Computed values

| Formula | Space group | Case | Method | Remark | Result |
|---|---|---|---|---|---|
| Ba5Ag | P4/mmm, tetragonal | (110) slab, thickness t = 8.8 Å | r2SCAN meta-GGA | - | density of states within about 0.2 eV of the Fermi level 1.429 states/eV per atom |
| CaHgI2 | R-3m, rhombohedral | (11-20) slab, thickness t = 15.4 Å | WC | - | electron affinity 2.09 eV |
| V2WSi6 | C222, orthorhombic | neutral antisite tungsten on the vanadium sublattice, cell size N_atoms = 36 | r2SCAN meta-GGA | - | density of states within about 0.4 eV of the Fermi level 0.359 states/eV per atom |
| Tl3ClBr2 | Immm, orthorhombic | (100) slab, thickness t = 11.5 Å | r2SCAN+rVV10 | - | surface energy 0.27 J/m² |
| rock salt barium monoxide | Fm-3m, cubic | germanium atom occupying an oxygen lattice site, 1-in-27 replacement | r2SCAN+D3(BJ) | - | net spin moment of the cell 2 μB; largest spin moment on one atom 1.028 μB |
| NaO (disodium peroxide) | P63/mmc, hexagonal | neutral copper at an interstitial site, 32-atom supercell, O-rich conditions | SevenNet-l3i5 (machine-learned potential) | - | defect formation energy 0.86 eV |
| Ca2MgAg3 | P-3m1, trigonal | (10-10) slab, thickness t = 13.0 Å | HSEsol | doubtful | density of states within about 0.2 eV of the Fermi level 0.502 states/eV per atom |
| MoCo3 | Pmmn, orthorhombic | (100) slab, thickness t = 8.0 Å | DFT (PBEsol) | - | net moment 0.44 μB per atom |
| Zr4Rh4In3Ga | Imm2 | - | DFT-LDA | - | density of states within about 0.4 eV of the Fermi level 0.753 states/eV per atom |
| YAlCO | R-3m, rhombohedral | - | HSE06 hybrid DFT | - | computed widest gap near the Fermi level 1.291 eV; computed gap between filled and empty levels 1.291 eV |
| CsCl-type ScAu | - | (110) slab, thickness t = 9.5 Å | HSEsol | doubtful: it includes the strain energy of another functional's geometry | surface energy 1.35 J/m² |
| Mg2In6Ga | Immm, orthorhombic | - | r2SCAN meta-GGA | - | volume 23.8 Å³ per atom |
| LuH2O2Cl | Pnma, orthorhombic | phosphorus atom occupying an oxygen lattice site (site 1 of 2), 1-in-16 replacement | r2SCAN+D3(BJ)-ATM | doubtful: the result may have an error that comes from the set-up or the analysis | largest spin moment on one atom 0.102 μB |
| Sn2OFBr | C2/m, monoclinic | - | DFT (PBEsol) | - | lattice constant a 5.648 Å; lattice constant b 12.30 Å; lattice constant c 5.683 Å |
| Zr2Ni2GaSb | I-42d, tetragonal | (110) slab, thickness t = 4.2 Å | DFT (PBEsol) | - | surface energy 1.92 J/m² |
| AgAu5 | P-1 | - | DFT (PBEsol) | - | density 17.86 g/cm³; mean distance to the nearest neighbour 2.863 Å; mean distance from Ag to its 12 nearest neighbours 2.878 Å |